Simulation summary

Compound, Symmetry, System, Theory, Remark, Result
monoclinic hafnium(IV) oxide, P2₁/c, "Be-for-Hf substitution, μ_tot(q = -1) = 1 μB, μ_tot(q = -2) = 0 μB", HSE06, it has rearranged away from the named sites; one charge is never the lowest (negative U), E(−1/−2) - E_VBM 0.97 eV; E_CBM - E(−1/−2) 4.75 eV
4H-SiC, P63mc, "Co on Si's site, on the 2b site with 4 C neighbours at a mean 1.89 Å", DD-RSH-CAM, less sure for a partly filled d or f shell; this method missed its lab check, E(+1/0) - E_VBM 0.69 eV; E_CBM - E(+1/0) 2.65 eV; E(0/−1) - E_VBM 1.00 eV; E_CBM - E(0/−1) 2.34 eV; E(−1/−2) - E_VBM 1.83 eV; E_CBM - E(−1/−2) 1.51 eV
alpha-diarsenic tritelluride, C2/m, "F-for-Te substitution, Wyckoff position 4i, 3-fold coordinated by As, average bond length 2.82 Å", r2SCAN+rVV10 with HSE06 band edges, "spin-orbit coupling matters here, and is left out; this method missed its lab check", E(+1/−1) - E_VBM 0.54 eV; E_CBM - E(+1/−1) 0.22 eV
β-gallium sesquioxide, C2/m, "Ga monovacancy, 4-fold O-coordinated Ga site, mean distance 1.84 Å, total magnetic moment 1 μB for q = -2 and 0 μB for q = -3, metastable configuration for q = -2", HSE06, one charge is never the lowest (negative U), E(−2/−3) - E_VBM 1.83 eV; E_CBM - E(−2/−3) 2.37 eV
an extra Ni atom in hydrogenated amorphous silicon nitride (SiN:H) with 20% H, -, mean over cells' lowest sites, r2SCAN+rVV10 on r2SCAN geometries, not checked against measurements; the glass is a bond-switching model; the guest binds to a flaw of the glass in some cells, E(+2/+1) - E_VBM 0.75 eV; E(0/−1) - E_VBM 2.65 eV
ferroelectric lithium metaniobate, -, W-for-Nb substitution, DD-RSH-CAM, "spin-orbit coupling matters here, and is left out; less sure for a partly filled d or f shell; a charge may not be stable", E(+1/0) - E_VBM 4.91 eV; E_CBM - E(+1/0) 1.39 eV; E(0/−1) - E_VBM 5.10 eV; E_CBM - E(0/−1) 1.19 eV
single O vacancy in a freestanding BiOCl monolayer, -, -, dielectric-dependent range-separated hybrid r2SCAN, one charge is never the lowest in HSE06 (negative U); such values missed their lab check, E(0/−1) - E_VBM 4.38 eV; E_CBM - E(0/−1) 0.56 eV; CTL (0/-1) w.r.t. vacuum -4.43 eV; E(−1/−2) - E_VBM 3.99 eV; E_CBM - E(−1/−2) 0.95 eV; CTL (-1/-2) w.r.t. vacuum -4.82 eV
zinc-blende indium monoantimonide, F4̄3m, Zn interstitial defect, DD-RSH-CAM, "an unsure finite-size correction; a lower state may be missing; spin-orbit coupling matters here, and is left out; a less sure level; a charge may not be stable; this method missed its lab check", E(+2/+1) - E_VBM 0.17 eV; E_CBM - E(+2/+1) 0.26 eV
substitutional defect Cu_In in an unsupported InSe sheet one monolayer thick, -, -, rev-vdW-DF2, such values missed their lab check, E(+2/+1) - E_VBM -0.73 eV; E_CBM - E(+2/+1) 2.19 eV; CTL (+2/+1) w.r.t. vacuum -6.88 eV; E(+1/0) - E_VBM -0.09 eV; E_CBM - E(+1/0) 1.55 eV; CTL (+1/0) w.r.t. vacuum -6.25 eV
nitrogen substituting for oxygen in amorphous InGaZnO₄, -, mean over 6 sites with 1 In + 1 Ga + 1 Zn around the replaced O, HSE06, "a learned potential made the glass; not checked against measurements, and a related check on crystals missed", E(+1/−1) - E_VBM 1.60 eV
YAG (yttrium aluminium garnet), -, Ta-for-Y substitution, HSE06, "spin-orbit coupling matters here, and is left out; less sure for a partly filled d or f shell; the host's gap may be too narrow", E(+2/+1) - E_VBM 3.53 eV; E_CBM - E(+2/+1) 2.76 eV; E(+1/0) - E_VBM 5.00 eV; E_CBM - E(+1/0) 1.29 eV
h-BN, P63/mmc, Mo on B's site, G0W0@r2SCAN + r2SCAN+rVV10 relaxation energies, less sure for a partly filled d or f shell; a charge may not be stable; the host's gap may be too narrow; not converged with the cell's size; not checked against measurements, E(−1/−2) - E_VBM 5.68 eV